Simulation summary

PBEsol gives BeZnS₂ (R3m, No. 160) ((0001) in-plane biaxial strain of +3%) a conduction-band effective mass of 0.42 m_0.
r2SCAN predicts that Ba2SrCo3O6 (P6322) has a maximum local spin moment of 2.440 Bohr magnetons.
PBEsol gives CdMgV₂O₇ (C2, No. 5) a formation energy from the elements of -2.38 eV atom⁻¹.
PBEsol predicts that Bi (Fm3̄m, No. 225) has a mean density of states in a window of roughly ±0.4 eV centred on EF of 0.721 states/eV per atom and an energy difference ΔE with respect to the Pm3̄m phase of 104.8 meV atom⁻¹.
PBE predicts that CaSnF₄ (P2₁, No. 4) has a density of 3.617 g/cm^3, an a-axis lattice constant of 5.442 Å, a b lattice parameter of 5.283 Å, a c-axis lattice parameter of 7.497 Å, a lattice angle β of the conventional cell of 90.37 ° and an average of the 6 shortest interatomic distances from the Ca site of 2.305 Å.
BLYP gives Sc₄InN₅ (R3̄m, No. 166) ((0001) in-plane biaxial strain of -0.8%) an E_strain of 2.147 meV atom⁻¹ and an average in-plane stress (tensile positive) of -3.577 GPa.
PET-OMat-S (machine-learned potential) gives Ru₄AsP (P4mm, No. 99) a bulk modulus B of 227 GPa.
LDA gives Cr₂Nb₂C₃Si (P3m1, No. 156) ((0001) in-plane biaxial strain of -0.5%) an a-axis lattice constant of 2.991 Å, a c-axis lattice parameter of 21.86 Å, a density of 6.940 g/cm^3, a mean distance to the closest neighbouring atom of 2.126 Å, a shortest Si nearest-neighbour distance of 2.501 Å and a d_max from Si to its first coordination shell of 3.196 Å.